aqueous conversion of [CeF5(OH)]²⁻ (octahedral, singlet) to [CeF5(OH)(H2O)]²⁻ (capped octahedral, singlet), balanced by liquid water / ωB97M-V/SMD//B3LYP-D4 with 12 explicit outer waters and a learned potential's vibrations (remark: not checked against measurements; unsure by about 10 kJ/mol) / change in standard Gibbs free energy at 25 °C: 53.0 kJ/mol
amorphous InGaZnO$_4$ surface model (OH coverage = 6.9 nm⁻²), band of the symmetric C-H stretch of CH3 bonded to Si (the higher in wavenumber of 2 such; one mode per cell) at the reacting site after the step O-H* + O-SiMe2(NMe2)* → (O)2SiMe2* + HNMe2 (earlier: SiMe2(NMe2)2 binds at O-H and loses NMe2 as HNMe2), 1.2 nm² cell / rev-vdW-DF2 (remark: not checked against measurements; one small patch, and a learned potential made the glass; the product may have lower forms) / IR intensity per cell with the field normal to the surface: 3.9 km/mol
near-interface Si dangling bond with three O back-bonds at SiO$_2$/Si-strained Si$_{0.75}$Ge$_{0.25}$(110), 4.3 Å into the amorphous SiO2 from interface 2, total charge 0, reaction: Si• + H2S → Si-SH + H / HSE (remark: one path at one site in one model; the bonds that change differ from those named; only one step of a longer route, starting from an intermediate; not checked against measurements) / energy at the top of the minimum-energy path relative to the unreacted neutral dangling bond and isolated H$_2$S: 0.96 eV / formation energy of the final state from the neutral dangling bond and gas-phase H$_2$S: 0.53 eV
CuAu-I ordered As$_2$GaIn (space group P$\bar{4}$m2, No. 115), Ca$_{i}$, an ordered alloy, in the lowest form on its migration path / HSE (remark: a rival form or path lies close; not checked against measurements) / lowest principal value of the force dipole tensor at defect charge q = +2, Fermi level at the top of the valence band (positive when it dilates the crystal): 7.1 eV / intermediate principal value of the elastic dipole tensor (positive = expansive) for charge state +2, Fermi level at the VBM: 11.7 eV / most positive principal value of the elastic dipole tensor for charge state +2, Fermi level pinned at the VBM (positive for an expansive defect): 13.5 eV
the gas-phase reaction Y(SiH3)3 → Y(SiH3)2 + SiH3 / a collision-limit estimate on ωB97M-V//PBE0-D3(BJ) (remark: not checked against measurements) / maximum possible log10 k∞ at 200 °C, k∞ in s⁻¹: -9.1 / maximum possible log10 k∞ at 300 °C, k∞ in s⁻¹: -4.5 / maximum possible log10 k∞ at 400 °C, k∞ in s⁻¹: -1.2
Si0.5Ge0.5(100)-(2×1), with one H on each dimer atom, band of the bend of GeH bonded to Ge and two Si (2 modes per cell) at the reacting site before the step Si-H* + Hf(NEtMe)4 → Si-Hf(NEtMe)3* + HNEtMe, 1.2 nm² cell / GGA-PBEsol (remark: one random arrangement of the alloy) / harmonic freq. (intensity-weighted avg.): 536 cm-1
single Bi adatom at a close-packed step on the V(110) surface / GGA-PBEsol (remark: the same calculation in r2SCAN+rVV10 missed its lab check on barriers; the adatom is metastable, as it's lower once it enters or rearranges the surface) / upper-terrace diffusion barrier (hopping): 0.081 eV / barrier to adatom hopping along the ascending step edge, on the lower terrace side: 0.356 eV / downhill hopping barrier across the step, from the upper edge: 1.013 eV / excess energy of the hop-down transition state over the terrace-hop transition state: 0.938 eV / excess energy of the exchange-descent transition state over the terrace-diffusion transition state: 0.324 eV
HfZrO4 (space group Pc), vacancy of O next to a vacancy of O, on the O site with 2 Hf + 2 Zr neighbours at a mean 2.19 Å and the O site with 2 Hf + 2 Zr neighbours at a mean 2.19 Å, net spin 1 μB at charge +1 and 0 μB at charge 0, in a metastable form at charge +1 / r²SCAN (remark: such values missed their lab check) / free-to-bound emission linewidth at 0 K (electron capture in charge state +1): 0.43 eV
amorphous 3:1:2 indium-gallium-zinc oxide, O atom (neighbours Zn at 2.04 Å (which has 5 O), In at 2.10 Å (5 O), In at 2.18 Å (5 O), In at 2.28 Å (5 O); 2.36 Å from the defect) at an O vacancy (charge +2; the missing O was bonded to 4 In; nearest metals In at 2.3 Å, In at 2.4 Å, In at 2.5 Å, In at 2.6 Å and Ga at 3.5 Å) / LAK with a full core hole on r2SCAN geometries (remark: such values missed their lab check; a learned potential made the glass) / O K-edge XANES onset shift (same atom, with defect minus without): -0.28 eV / centre-of-gravity shift of the O K-edge absorption spectrum with respect to the same atom in the defect-free cell: -0.17 eV
HfO2 (space group Pca21), C on O's site next to Mg on Hf's site, charge +1, spin 1/2, on the O site with 3 Hf at a mean 2.10 Å, about C1 symmetry, nucleus: Hf with 6 O at 2.10 to 2.26 Å and 1 C at 2.26 Å, 2.26 Å from the atom with the most spin / DD-PBE0 on HSE06 geometries (remark: the electron may be partly the host's own; the isotropic part lacks core polarization) / isotropic hyperfine coupling constant of ¹⁷⁷Hf: -8.16 MHz / ¹⁷⁷Hf dipolar HFC A$_{dip}$ (A∥ = A$_{iso}$ + 2A_dip): 4.66 MHz
Ge-Si bond breaking by acid hydrolysis (H$_3$O⁺, aqueous) in the GeH(SiH$_3$)(OH)-SiH$_3$ cluster model of SiGe, 3 further explicit waters, etchant at 1 mol/L, an alternative to the lowest path found, dissociative path / ωB97M-V/C-PCM//B3LYP-D4 (remark: this method missed its lab check; rough, as a constrained structure stands in for a saddle; probably too high, as the hydronium must stay beside the bond; ωB97M-V's barriers for Ge and SiGe are far above those from measured etch rates) / free energy of activation ΔG$_{act}$ (25 °C, max. rise from reactants or any prior minimum): 202.3 kJ/mol
gaseous Si(OMe)3(dmp), name: (3-dimethylaminopropyl)trimethoxysilane / ωB97M-V//ωB97X-D3(BJ) / energy of the relaxed cation relative to the cation at the neutral geometry: -0.84 eV
osmium (Os) (space group P6$_3$/mmc, No. 194), substitutional La solute on the Os site at the (0001) deformation fault (I2) / r²SCAN / Bader charge of La at the site nearest the fault plane: 1.12 e / nearest-neighbour distance of La at the site closest to the fault plane: 2.835 angstrom / net atomic charge of La from Bader analysis, far from the fault: 1.02 e / La nearest-neighbour distance far from the fault plane: 2.782 angstrom / relaxation volume at a bulk-like site far from the fault plane: 11.8 Å³
a-HfOF$_2$, reaction Hf* + F* + SiI4(g) → HfI* + SiFI3(g) at a top Hf atom (originally bonded to 6 F), 1.39 nm² cell / r2SCAN+rVV10 (remark: not checked against measurements; one site of one small amorphous model) / reaction energy ΔE for taking up the ligand: -0.14 eV
gas-phase ligand exchange Pt(acac)2 + SiH(CH3)3 → PtH(acac) + Si(CH3)3(OC(CH3)(CHC(CH3)(O))), acac: acetylacetonate / transition-state theory with Eckart tunneling on ωB97M-V//ωB97X-D3(BJ) (remark: not checked against measurements) / log10 rate constant (cm3 molecule-1 s-1, 100 °C, high-P limit): -28.0 / log10 rate constant (cm3 molecule-1 s-1, 200 °C, high-P limit): -25.0 / log10 rate constant (cm3 molecule-1 s-1, 300 °C, high-P limit): -23.1 / log10 rate constant (cm3 molecule-1 s-1, 400 °C, high-P limit): -21.7
gas-phase reaction [ZnCl(OMe)]2 → 2 ZnCl(OMe) / a collision-limit estimate on r2SCAN-D4//PBE0-D3(BJ) (remark: not checked against measurements) / maximum possible log10 k∞ at 200 °C, k∞ in s⁻¹: -1.5 / maximum possible log10 k∞ at 300 °C, k∞ in s⁻¹: 2.1
α-aluminium oxide (space group R$\bar{3}$c, No. 167), (Ge$_{Al}$–Zr$_{Al}$) defect complex, charge +1, spin 1/2, about C3 symmetry, nucleus: Zr with 6 O at 2.04 to 2.08 Å, part of the defect, 2.74 Å from the atom with the most spin / HSE (remark: this charge is never the stable one) / ⁹¹Zr nuclear quadrupole coupling constant (NQCC): -23.0 MHz / EFG asymmetry (V$_{xx}$ − V$_{yy}$)/V$_{zz}$: 0.00 / spin density integrated over the atom's Voronoi cell: 0.055 electrons / integrated s spin density inside the atomic PAW sphere: 0.002 electrons / spin-up minus spin-down p occupation in the atom's PAW sphere: -0.001 electrons / integrated d spin density inside the atomic PAW sphere: 0.035 electrons
germanium dangling bond with two Si back-bonds and one Ge back-bond near the SiO$_2$/Si$_{0.5}$Ge$_{0.5}$(001) interface, Si$_{0.5}$Ge$_{0.5}$ relaxed, 0.5 Å into the Si0.5Ge0.5 from interface 2, total charge 0, reaction: Ge• + HF → Ge-F + H / HSE (remark: one path at one site in one model; not checked against measurements) / reaction energy for infinitely separated reactants and products: 1.15 eV
α-quartz SiO$_2$(0001) surface with 9.7 geminal silanols/nm², band of the umbrella of CH3 bonded to Si (3 modes per cell) at the reacting site after the step O-H* + SiMe3(NMe2) → O-SiMe3* + HNMe2, 1.4 nm² cell / GGA-PBEsol (remark: not checked against measurements; the product may have lower forms; rough, from few k-points) / in-plane infrared intensity I$_x$ + I$_y$ per cell: 110 km/mol
zircon-type hafnium(IV) silicate, Sn$_{Hf}$, charge +1, spin 1/2, about C1 symmetry, nucleus: Sn with 7 O at 2.04 to 2.22 Å, part of the defect, 2.81 Å from the atom with the most spin / r2SCAN on HSE06 geometries / spin density integrated over the atom's Voronoi cell: -0.002 electrons
reactant adduct in the vapor-phase ligand-exchange step HfH$_2$I$_2$ + AlH$_3$ → HfH$_3$I + AlH$_2$I, singlet / PBE0-D3(BJ)//ωB97X-D3(BJ) (remark: not checked against measurements) / H$_{rel}$ (298 K, separated reactants as zero): -190.4 kJ/mol
wurtzite cadmium(II) sulfide (space group P6$_3$mc, No. 186), Rh$_{Cd}$ / HSE (remark: less sure for a partly filled d or f shell; a charge may not be stable) / (+2/+1) double donor level above the valence band: 0.04 eV / (+2/+1) double donor level below the conduction band: 2.19 eV
monoclinic arsenic(III) selenide (space group P2$_1$/c, No. 14), Pt$_{As}$, on the 4e site with 3 Se neighbours at a mean 2.42 Å / HSE / closest platinum–selenium distance, charge state +1: 2.44 angstrom / displacement of Pt from the lattice site in charge state +1: 0.59 angstrom / closest platinum–selenium distance, charge state 0: 2.44 angstrom / displacement of Pt from the lattice site in charge state 0: 0.54 angstrom / closest platinum–selenium distance, charge state -1: 2.43 angstrom / displacement of Pt from the lattice site in charge state -1: 0.54 angstrom
In-site-doped InP (F-43m) with 3.1×10²⁰ Hg atoms per cm³ (1.56% of that sublattice), periodic array of neutral dopants, at the undoped r2SCAN+rVV10 lattice, no spin-orbit coupling / LAK on r2SCAN geometries (remark: the same calculation in HSE06 missed its lab check) / calculated doping-induced band gap change between the host-like band edges: -0.075 eV